DFT results

1. SnSiO4 [P2]: optB88-vdW (remark: doubtful: it includes the strain energy of another functional's geometry) formation energy -2.00 eV atom⁻¹
2. TaWTe4 [Cm]: r2SCAN (remark: doubtful: it includes the strain energy of another functional's geometry) formation energy -0.19 eV atom⁻¹
3. chalcopyrite CuGaSe2 [I-42d]: PBEsol formation energy -0.46 eV atom⁻¹; vs experiment: formation enthalpy -316.6 kJ/mol
4. Na2Li4InSb [R-3m]: PBEsol formation energy -0.35 eV atom⁻¹